HSE06 on r²SCAN geometries predicts that an O atom (bonded to 2 In and 2 Zn; 2.81 Å from the defect) at interstitial H (charge +1; as a hydroxyl; nearest metals Zn at 2.2 Å, Zn at 2.4 Å, Zn at 2.7 Å, In at 2.7 Å and In at 2.9 Å) in amorphous InGaZnO4 (a-InGaZnO4) (remark: such values missed their lab check; a learned potential made the glass) has a quadrupole coupling C_Q of ¹⁷O of -2.53 MHz.